Calculated properties

Al5 Rh2 Ru3 (space group #123), biaxially strained by -2% in the (100) plane
functional: DFT (PBE)
remark: doubtful: the k-mesh, or the interpolation on it, may be too coarse
density of states at the Fermi level: 0.556 states/eV per atom

Si5 Sn1 (space group #156)
functional: DFT-LDA
elastic constant C44: 49.44 GPa
Poisson's ratio (Hill average): 0.234
Vickers hardness (empirical estimate): 8.164 GPa
longitudinal speed of sound in a polycrystal: 6.837 km/s
transverse speed of sound in a polycrystal: 4.030 km/s
elastic Debye temperature: 477.8 K